DFT results

At the SevenNet-l3i5 (machine-learned potential) level, Al₃PAs₂ (I4̄m2, No. 119) (on the lattice of Ga3PAs2) shows a C44 of 45.57 GPa, a ν_VRH of 0.292, a longitudinal sound velocity v_l (polycrystalline) of 6.063 km s⁻¹, a transverse sound velocity v_t of the polycrystalline aggregate of 3.287 km s⁻¹ and a Debye temperature (elastic) of 386.0 K. At the PBE level, Ba2ZrTiO6 (Pmm2) (+2.25% shear strain between [001] and [100]) (remark: doubtful: the cells may differ in a second way, such as a distortion that only some of them made, so their differences needn't come from the stated change) shows a mean nearest-neighbor separation of 2.137 Å, a shortest Ba–neighbor distance in the first coordination shell of 2.837 Å and a maximum first-shell bond length around barium of 3.127 Å.